Computed values

| Crystal | Symmetry | System | Functional | Enthalpy of formation [eV atom⁻¹] |
|---|---|---|---|---|
| InGe₂SbTe₅ | P3m1 | spin-unpolarized | r²SCAN+rVV10 | -0.1 |